Relaxed structures from a DFT study of randomly placed Al atoms on Y sites in Al3Y (P63/mmc); 6.2 per 100 lattice sites, or 25% of the Y sites

They can include metastable forms, forms that only their symmetry keeps from distorting, and reference structures, such as a clean host or a free molecule. Many lattices were held, and may come from another functional. Learned potentials proposed many of the starting structures, and made any amorphous part.

A periodic cell (156 Al and 36 Y atoms), relaxed in PBEsol with the lattice free:
192
Lattice="6.1217 10.4675 9.3162 6.0647 -10.44 9.3237 12.1856 0.0357 -9.3189" pbc="T T T"
Al 10.625 -0.882 -5.852
Al 12.075 1.546 -5.859
Al 13.455 -0.816 -5.822
Y 12.211 3.568 -3.586
Al 15.354 3.741 -3.578
Al 13.855 -4.421 -3.461
Y 15.229 -1.663 -3.495
Al 12.149 -1.554 -3.485
Al 7.462 0.648 -3.48
Al 10.767 0.82 -3.495
Al 13.476 0.83 -3.546
Y 9.163 -1.829 -3.414
Y 15.209 1.831 -1.276
Al 13.849 -5.968 -1.153
Al 15.211 -3.604 -1.188
Al 13.512 -0.635 -1.199
Al 16.912 -0.611 -1.195
Al 6.068 1.439 -1.173
Y 9.06 1.809 -1.2
Al 16.72 4.439 -1.212
Al 16.586 -5.955 -1.136
Al 8.94 -3.726 -1.101
Y 12.076 -3.454 -1.123
Al 4.728 -0.961 -1.1
Al 7.471 -0.946 -1.109
Al 10.809 -0.64 -1.133
Al 12.161 1.859 -1.133
Al 13.788 4.445 -1.133
Al 10.604 4.456 -1.121
Al 15.271 7.004 -1.096
Y 15.188 -1.645 1.038
Y 18.334 -6.919 1.133
Al 13.916 -4.359 1.135
Al 12.216 -1.33 1.131
Al 7.432 0.735 1.148
Al 10.847 1.083 1.145
Y 6.102 3.426 1.073
Al 9.161 3.74 1.132
Al 10.42 6.186 1.145
Al 15.185 8.805 1.144
Al 16.731 -9.669 1.182
Y 12.211 -6.915 1.229
Al 15.265 -6.741 1.162
Al 10.348 -4.51 1.153
Al 7.537 -4.429 1.19
Al 16.739 -4.284 1.17
Y 3.001 -1.766 1.224
Al 6.103 -1.741 1.182
Y 9.213 -1.692 1.233
Al 18.23 -1.683 1.199
Al 1.253 0.698 1.169
Al 4.716 0.721 1.163
Al 16.745 0.943 1.192
Al 13.669 1.091 1.168
Al 15.182 3.556 1.188
Y 18.37 3.568 1.229
Al 12.162 3.844 1.203
Al 13.86 6.119 1.163
Al 16.569 6.066 1.2
Al 18.17 8.815 1.211
Al 16.627 -5.912 3.442
Al 15.287 -3.512 3.434
Y 12.143 -3.346 3.351
Al 19.56 -0.858 3.449
Al 16.807 -0.789 3.428
Al 13.632 -0.572 3.442
Y 2.948 1.737 3.409
Y 9.092 1.787 3.423
Al 12.231 1.954 3.443
Al 15.188 6.931 3.435
Al 13.699 9.523 3.442
Al 12.153 -9.004 3.494
Y 15.125 -8.644 3.537
Al 7.654 -6.078 3.492
Al 10.477 -5.991 3.51
Al 13.887 -5.868 3.486
Al 20.004 -5.853 3.454
Al 3.114 -3.694 3.527
Al 9.108 -3.642 3.515
Al 18.285 -3.586 3.473
Al 4.714 -0.724 3.502
Al 7.441 -0.689 3.507
Al 10.917 -0.547 3.495
Al 18.164 1.611 3.499
Al 15.253 1.698 3.515
Al 6.057 1.752 3.511
Al 13.71 4.337 3.467
Al 16.511 4.318 3.496
Al 7.598 4.435 3.523
Al 10.552 4.421 3.463
Al 20.113 4.43 3.526
Al 4.624 4.452 3.507
Y 12.143 6.942 3.497
Y 18.292 6.872 3.543
Al 9.057 6.957 3.461
Y 6.115 -3.417 3.682
Al 16.658 -4.278 5.731
Al 19.926 -4.285 5.732
Al 18.21 -1.69 5.702
Y 12.233 -7.04 5.779
Al 15.225 -6.653 5.814
Al 4.378 -4.483 5.848
Al 13.701 -4.257 5.835
Y 15.215 -1.674 5.764
Y 9.191 -1.578 5.794
Y 21.28 -1.608 5.793
Al 6.099 -1.366 5.823
Al 19.523 0.785 5.808
Al 16.739 0.884 5.817
Al 4.709 0.981 5.764
Al 7.462 1.007 5.813
Al 10.917 1.02 5.837
Al 13.702 0.983 5.808
Al 15.139 3.393 5.809
Y 18.323 3.527 5.816
Al 6.134 3.579 5.823
Al 9.182 3.571 5.835
Al 12.191 3.58 5.767
Al 21.383 3.657 5.838
Al 7.667 6.006 5.8
Al 4.618 6.112 5.772
Al 10.814 -9.778 5.897
Al 9.226 -6.734 5.885
Al 7.902 -4.389 5.861
Al 10.712 -4.299 5.854
Al 12.254 -1.604 5.858
Al 16.466 5.887 5.856
Al 10.628 5.974 5.89
Al 13.66 5.98 5.89
Y 9.164 8.671 5.93
Al 12.221 8.694 5.909
Y 6.166 -6.979 5.96
Y 6.095 -3.398 8.028
Al 10.629 -5.911 8.125
Al 13.796 -5.856 8.137
Al 9.271 -3.512 8.141
Y 18.277 -3.465 8.109
Al 7.424 -0.683 8.137
Al 15.172 1.708 8.106
Al 6.094 1.812 8.094
Y 21.256 1.768 8.125
Al 7.8 4.338 8.118
Al 5.99 -8.963 8.205
Y 9.068 -8.724 8.2
Al 7.872 -5.88 8.195
Al 12.193 -3.403 8.182
Al 15.16 -3.434 8.179
Al 22.858 -0.865 8.221
Al 10.996 -0.768 8.15
Al 13.757 -0.799 8.21
Al 16.748 -0.79 8.194
Al 19.647 -0.819 8.201
Al 18.122 1.627 8.189
Al 12.296 1.796 8.169
Al 10.737 4.313 8.152
Al 13.661 4.276 8.168
Al 16.506 4.263 8.184
Al 9.293 6.738 8.207
Al 12.188 6.924 8.195
Al 7.408 9.6 8.206
Y 9.169 1.662 8.251
Y 6.194 6.884 8.256
Y 9.164 -1.574 10.425
Al 9.185 -6.66 10.476
Al 10.677 -4.272 10.467
Al 13.663 -4.268 10.474
Al 7.685 -4.238 10.511
Al 12.308 -1.738 10.479
Al 15.223 -1.686 10.488
Al 18.195 -1.616 10.478
Al 7.346 0.779 10.509
Al 16.746 0.821 10.473
Al 19.623 0.753 10.48
Al 11.012 0.881 10.498
Al 13.789 0.909 10.48
Al 12.248 3.499 10.463
Al 15.161 3.473 10.495
Al 9.36 3.597 10.518
Al 7.959 5.948 10.53
Al 10.781 6.04 10.502
Al 9.198 -3.507 12.767
Al 12.18 -3.5 12.776
Al 10.958 -0.859 12.779
Al 13.722 -0.91 12.786
Al 16.795 -0.889 12.797
Y 9.161 1.643 12.821
Al 12.287 1.689 12.795
Al 10.743 4.345 12.812
Y 15.313 1.746 12.979
Al 12.185 -1.755 15.115
Al 13.542 0.703 15.186
Al 10.85 0.75 15.151

A periodic cell (156 Al and 36 Y atoms), relaxed in PBEsol with the lattice free:
192
Lattice="-9.091 5.2239 9.3134 -6.0323 10.4797 -9.3016 -12.1693 -10.5399 -4.6507" pbc="T T T"
Al -16.833 0.83 -12.784
Al -16.923 -0.788 -10.47
Al -21.226 1.694 -10.473
Al -18.248 1.719 -10.535
Al -13.815 4.404 -10.502
Y -15.066 1.63 -10.416
Y -12.033 3.43 -8.268
Y -15.196 -1.828 -8.165
Al -12.002 -1.748 -8.156
Al -10.632 0.646 -8.19
Al -13.353 0.665 -8.159
Al -19.733 0.857 -8.164
Al -21.206 3.414 -8.168
Al -8.91 3.643 -8.199
Al -16.492 5.963 -8.16
Al -13.751 5.955 -8.183
Al -10.359 5.986 -8.172
Al -7.522 6.075 -8.158
Y -9.152 8.757 -8.151
Al -13.876 -4.613 -8.143
Al -18.272 -1.528 -8.102
Al -16.902 0.759 -8.146
Y -18.129 3.46 -8.105
Al -15.11 3.62 -8.149
Al -6.087 8.821 -8.129
Y -18.304 -3.55 -5.861
Al -10.583 -0.906 -5.909
Y -15.1 1.63 -5.915
Y -9.048 1.72 -5.902
Al -7.656 4.381 -5.901
Y -18.105 7.007 -5.856
Y -12.11 7.048 -5.938
Al -13.755 -6.221 -5.763
Al -15.243 -3.779 -5.778
Y -12.235 -3.547 -5.757
Al -19.55 -0.767 -5.769
Al -16.808 -0.832 -5.782
Al -13.419 -0.822 -5.821
Al -12.037 1.669 -5.803
Al -13.565 4.281 -5.775
Al -10.575 4.34 -5.774
Al -22.494 4.372 -5.754
Al -15.087 6.61 -5.82
Al -21.141 6.754 -5.804
Al -9.134 6.757 -5.795
Al -13.367 9.821 -5.809
Al -10.624 9.814 -5.796
Al -7.54 9.81 -5.802
Y -21.364 1.608 -5.704
Al -18.194 1.686 -5.718
Al -25.962 4.325 -5.725
Al -19.69 4.299 -5.721
Al -16.585 4.274 -5.705
Y -6.155 7.027 -5.639
Y -15.14 8.687 -3.667
Al -4.631 0.899 -3.607
Al -3.088 3.466 -3.593
Al -12.165 -6.995 -3.5
Al -9.19 -6.956 -3.499
Al -16.659 -4.603 -3.462
Al -13.827 -4.646 -3.463
Al -10.554 -4.54 -3.478
Al -7.802 -4.527 -3.479
Y -9.054 -1.795 -3.501
Al -18.173 -1.594 -3.483
Al -12.037 -1.49 -3.473
Al -6.097 -1.485 -3.487
Al -23.135 0.565 -3.467
Al -19.549 0.833 -3.463
Al -16.799 0.825 -3.494
Al -13.41 0.885 -3.491
Al -10.607 0.903 -3.464
Al -21.097 3.549 -3.456
Al -15.054 3.522 -3.491
Y -6.138 3.509 -3.497
Al -22.506 5.947 -3.487
Al -19.7 5.922 -3.504
Al -16.481 5.909 -3.481
Al -4.41 5.924 -3.461
Al -13.593 5.978 -3.473
Y -21.154 8.697 -3.458
Al -18.108 8.913 -3.492
Al -10.691 11.308 -3.498
Al -15.223 -7.087 -3.434
Y -15.088 -1.802 -3.439
Al -7.551 0.881 -3.437
Y -24.239 3.412 -3.416
Al -18.076 3.468 -3.398
Al -12.149 3.456 -3.421
Al -9.244 3.459 -3.447
Al -7.929 5.895 -3.429
Al -10.72 6.004 -3.446
Y -9.089 8.692 -3.41
Al -12.132 8.77 -3.445
Al -16.676 11.337 -3.377
Al -13.615 11.307 -3.353
Al -13.712 -6.252 -1.201
Al -16.68 -6.249 -1.17
Al -10.583 -6.139 -1.222
Al -15.203 -3.843 -1.17
Al -9.143 -3.695 -1.154
Y -6.068 -3.463 -1.162
Al -19.565 -0.769 -1.179
Al -16.843 -0.772 -1.169
Al -13.392 -0.691 -1.158
Y -21.385 1.567 -1.212
Y -3.059 1.708 -1.202
Al -19.627 4.232 -1.155
Al -16.552 4.332 -1.156
Al -13.616 4.359 -1.163
Al -21.09 6.668 -1.203
Al -15.022 6.872 -1.17
Y -18.103 6.956 -1.196
Al -19.4 9.689 -1.18
Y -18.263 -3.515 -1.102
Y -12.169 -3.458 -1.146
Al -10.599 -0.707 -1.132
Al -7.613 -0.658 -1.117
Al -4.835 -0.65 -1.147
Al -24.416 1.394 -1.149
Al -18.226 1.732 -1.14
Y -15.15 1.678 -1.148
Al -12.048 1.772 -1.146
Al -9.137 1.799 -1.145
Al -6.184 1.788 -1.085
Al -22.486 4.323 -1.147
Al -10.683 4.307 -1.141
Al -7.69 4.275 -1.063
Al -4.526 4.343 -1.085
Al -9.252 6.71 -1.114
Al -12.144 6.93 -1.119
Al -13.686 9.518 -1.13
Al -10.889 9.539 -1.13
Al -16.573 9.645 -1.147
Al -12.307 11.994 -1.08
Al -18.047 12.057 -1.11
Al -15.149 12.26 -1.09
Y -21.253 -1.855 1.098
Y -15.141 -1.806 1.108
Al -10.641 0.939 1.142
Al -18.025 3.498 1.111
Al -12.121 3.518 1.121
Al -16.435 6.016 1.116
Al -13.584 6.062 1.141
Al -15.147 8.612 1.103
Y -9.05 8.736 1.149
Al -19.995 -4.589 1.177
Al -16.507 -4.592 1.158
Al -13.795 -4.581 1.166
Al -18.224 -1.54 1.16
Al -12.085 -1.468 1.151
Al -6.098 -1.407 1.15
Al -19.636 0.839 1.165
Al -16.869 0.837 1.174
Al -13.458 0.925 1.183
Al -1.471 0.906 1.2
Al -7.555 0.981 1.16
Al -4.643 0.983 1.221
Al -9.143 3.469 1.16
Al -6.067 3.51 1.199
Al -15.063 3.589 1.168
Al -7.712 5.907 1.17
Al -10.67 6.014 1.167
Al -12.242 8.626 1.156
Al -13.772 11.249 1.166
Y -9.079 -1.806 1.294
Y -18.179 -3.588 3.418
Al -18.266 1.646 3.429
Al -7.655 4.344 3.45
Al -16.58 4.381 3.396
Al -13.617 4.398 3.427
Al -9.2 6.748 3.431
Al -15.061 6.932 3.388
Al -12.108 6.932 3.413
Al -13.685 9.513 3.399
Al -10.865 9.499 3.448
Al -19.718 -0.911 3.526
Al -16.862 -0.841 3.485
Al -13.515 -0.756 3.474
Al -10.812 -0.684 3.479
Al -12.145 1.743 3.474
Al -6.009 1.79 3.48
Al -10.654 4.365 3.46
Al -21.27 -3.614 3.57
Y -15.207 1.702 3.576
Y -9.107 1.721 3.574
Al -10.617 6.035 5.741
Al -13.457 0.787 5.839
Y -12.208 3.505 5.936
Al -9.157 3.509 5.946
Y -6.078 3.496 5.94
Al -10.465 4.413 8.204

A periodic cell (156 Al and 36 Y atoms), relaxed in PBEsol with the lattice free:
192
Lattice="-0.0029 -0.0031 -13.7656 -12.2302 -10.557 -0.0052 -12.2562 10.5869 0.0002" pbc="T T T"
Al -9.147 -6.912 -12.679
Al -13.962 -4.467 -12.658
Al -10.582 -4.318 -12.68
Al -7.675 -4.319 -12.676
Y -15.427 -1.781 -12.737
Al -12.307 -1.812 -12.719
Al -6.03 -1.723 -12.679
Al -22.903 1.023 -12.664
Al -19.891 0.953 -12.657
Y -12.234 3.446 -12.669
Al -16.74 6.121 -12.696
Al -15.381 -7.072 -12.605
Y -12.198 -6.896 -12.613
Al -16.793 -4.615 -12.605
Y -2.918 -1.805 -12.628
Y -9.169 -1.639 -12.575
Al -18.424 -1.474 -12.61
Al -11.033 0.692 -12.625
Al -13.828 0.816 -12.584
Al -7.347 0.783 -12.599
Al -16.915 0.913 -12.58
Al -4.544 0.879 -12.611
Al -1.409 0.958 -12.609
Al -15.309 3.495 -12.603
Al -6.263 3.457 -12.599
Y -18.383 3.604 -12.591
Al -9.16 3.639 -12.614
Al -13.952 5.956 -12.641
Al -10.521 5.978 -12.634
Al -7.769 5.975 -12.622
Al -12.17 9.191 -12.626
Y -21.425 -1.774 -12.451
Y -9.21 1.665 -10.362
Al -3.054 1.773 -10.351
Y -12.212 7.145 -10.421
Al -12.291 -8.803 -10.33
Al -16.899 -6.212 -10.345
Al -14.053 -6.135 -10.338
Al -10.493 -5.895 -10.334
Al -7.789 -5.887 -10.321
Al -15.429 -3.619 -10.3
Y -12.331 -3.556 -10.296
Y -18.483 -3.5 -10.334
Y -5.947 -3.536 -10.271
Al -7.497 -0.859 -10.252
Al -16.798 -0.822 -10.272
Al -13.844 -0.843 -10.31
Al -19.615 -0.666 -10.318
Al -4.633 -0.726 -10.344
Al -23.167 -0.577 -10.341
Al -1.439 -0.647 -10.326
Al -18.203 1.683 -10.296
Al -15.29 1.729 -10.312
Al -12.357 1.712 -10.256
Al -6.049 1.763 -10.34
Al -16.591 4.327 -10.315
Al -13.759 4.304 -10.276
Al -7.765 4.345 -10.33
Al -10.73 4.351 -10.273
Al -15.191 6.733 -10.333
Al -9.238 6.696 -10.321
Al -9.145 -3.39 -10.215
Al -10.892 -0.862 -10.244
Y -21.361 1.923 -10.192
Y -21.437 -1.715 -8.192
Al -15.365 -7.008 -8.085
Al -16.771 -4.455 -8.06
Al -14.077 -4.47 -8.051
Al -15.243 -1.803 -8.066
Al -7.448 0.742 -8.054
Al -4.581 0.876 -8.085
Al -1.521 0.945 -8.07
Al -16.469 5.932 -8.057
Al -13.745 5.953 -8.06
Al -12.253 9.1 -8.065
Y -12.191 -6.887 -8.009
Al -9.159 -6.585 -8.038
Al -10.503 -4.217 -8.024
Al -7.77 -4.225 -8.025
Y -2.992 -1.849 -8.024
Al -18.264 -1.61 -8.035
Al -12.332 -1.553 -8.042
Al -6.079 -1.585 -8.038
Al -9.263 -1.424 -7.962
Al -19.61 0.79 -8.033
Al -16.798 0.831 -8.039
Al -13.833 0.842 -8.037
Al -23.168 0.91 -8.042
Al -10.971 0.85 -8.025
Al -15.21 3.447 -8.045
Al -12.281 3.409 -7.977
Y -18.405 3.605 -7.97
Al -9.361 3.638 -8.034
Al -10.713 6.023 -8.035
Al -7.959 6.023 -8.025
Y -6.243 3.514 -7.858
Y -21.375 1.977 -5.893
Y -5.904 -3.599 -5.837
Al -15.381 -3.502 -5.787
Y -12.308 -3.505 -5.805
Al -16.932 -0.909 -5.802
Al -13.798 -0.881 -5.784
Al -1.26 -0.719 -5.759
Y -9.156 1.726 -5.754
Y -12.266 7.16 -5.78
Al -12.153 -8.904 -5.749
Al -16.653 -6.006 -5.749
Al -13.975 -5.993 -5.74
Al -10.505 -5.86 -5.721
Al -7.81 -5.853 -5.725
Y -18.472 -3.582 -5.745
Al -9.144 -3.357 -5.729
Al -7.587 -0.978 -5.728
Al -19.941 -0.854 -5.707
Al -10.828 -0.859 -5.704
Al -4.712 -0.86 -5.738
Al -22.9 -0.755 -5.709
Al -6.143 1.425 -5.732
Al -18.383 1.53 -5.748
Al -12.263 1.706 -5.728
Al -13.719 4.37 -5.731
Al -10.843 4.405 -5.712
Al -16.532 4.452 -5.746
Al -8.051 4.532 -5.699
Al -15.166 6.798 -5.727
Al -9.297 7.04 -5.702
Y -3.064 1.756 -5.58
Y -15.351 1.704 -5.546
Y -6.163 3.47 -3.555
Y -12.236 -6.94 -3.487
Al -9.209 -1.68 -3.47
Y -2.887 -1.712 -3.464
Al -18.594 -1.612 -3.453
Al -12.372 3.356 -3.486
Y -18.338 3.564 -3.536
Al -9.149 -6.852 -3.409
Al -15.3 -6.752 -3.419
Al -16.714 -4.467 -3.438
Al -13.876 -4.355 -3.394
Al -10.613 -4.269 -3.403
Al -7.649 -4.29 -3.417
Al -21.445 -1.83 -3.423
Al -12.22 -1.827 -3.366
Al -6.105 -1.848 -3.391
Al -7.553 0.636 -3.418
Al -4.838 0.644 -3.407
Al -17.236 0.747 -3.437
Al -13.503 0.658 -3.44
Al -10.786 0.739 -3.431
Al -1.124 0.805 -3.445
Al -20.003 0.892 -3.429
Al -22.836 0.959 -3.426
Al -9.334 3.665 -3.43
Al -15.258 3.776 -3.42
Al -13.798 6.074 -3.42
Al -10.693 6.119 -3.44
Al -7.912 6.117 -3.413
Al -16.685 6.166 -3.393
Al -12.026 9.016 -3.429
Y -15.455 -1.699 -3.341
Y -15.367 1.69 -1.293
Y -2.981 1.705 -1.312
Al -10.743 4.393 -1.27
Al -12.035 -8.864 -1.15
Al -10.496 -6.007 -1.178
Al -7.724 -5.989 -1.185
Al -6.087 -3.617 -1.154
Al -9.136 -3.45 -1.213
Al -10.778 -0.964 -1.211
Al -13.568 -0.912 -1.16
Al -7.529 -0.938 -1.186
Al -20.01 -0.794 -1.174
Al -22.839 -0.746 -1.172
Al -1.176 -0.718 -1.157
Al -12.233 1.635 -1.246
Al -18.55 1.683 -1.162
Al -21.389 1.936 -1.181
Al -13.798 4.414 -1.233
Al -16.693 4.52 -1.158
Al -15.301 6.9 -1.176
Al -9.212 6.974 -1.166
Al -16.855 -6.21 -1.082
Al -13.968 -6.067 -1.131
Al -15.34 -3.752 -1.148
Al -12.257 -3.785 -1.14
Y -18.393 -3.499 -1.133
Al -4.701 -0.927 -1.142
Al -17.236 -0.716 -1.148
Y -9.164 1.715 -1.081
Al -6.08 1.667 -1.092
Al -7.727 4.405 -1.121
Y -12.24 7.104 -1.032
